DFT results

We ran DD-PBE0 on HSE06 geometries on interstitial Ti in 4H-SiC (P63mc) (4H polytype, charge 0, spin 1, about Cs symmetry, nucleus: Si with 4 C at 1.87 to 1.98 Å and 1 Ti at 2.40 Å, 2.4 Å from the atom with the most spin) (remark: the ground state is unsure) and found that its spin density integrated over the atom's Voronoi cell is 0.046 electrons.

We ran DD-PBE0 on HSE06 geometries on the point defect W_{i} in diamond cubic Si (Fd-3m) (charge +1, spin 1/2, about C3v symmetry, nucleus: Si with 4 Si at 2.34 to 2.35 Å, 4.84 Å from the atom with the most spin) (remark: sensitive to the k-mesh) and found that its spin density integrated over the atom's Voronoi cell is 0.049 electrons.

We ran PBEsol on HSE06 geometries on the point defect Vac_{Hf} in monoclinic HfO2 (charge +1, spin 1/2, about C1 symmetry, nucleus: Hf with 7 O at 2.04 to 2.22 Å, 2.22 Å from the atom with the most spin) (remark: a lower, rearranged state exists; the state is in doubt) and found that its spin density integrated over the atom's Voronoi cell is -0.004 electrons.

When C on Si's site next to P on Si's site in alpha-quartz SiO2 (P3221) (charge 0, spin 1/2, about C1 symmetry, nucleus: Si with 4 O at 1.61 to 1.63 Å, 2.7 Å from the atom with the most spin) is calculated with DD-PBE0 on HSE06 geometries (remark: this charge is never the stable one), the spin density integrated over the atom's Voronoi cell is 0.004 electrons.

We ran hybrid DFT (HSE06) on C_{N}-C_{Si} in β-Si3N4 (charge 0, spin 1/2, on the N site with 3 Si at a mean 1.73 Å, about Cs symmetry, nucleus: Si with 4 N at 1.72 to 1.77 Å, 4.03 Å from the atom with the most spin, mean of 2 alike) and found that its spin density integrated over the atom's Voronoi cell is 0.003 electrons and its PAW-sphere p spin population of the atom is 0.001 electrons.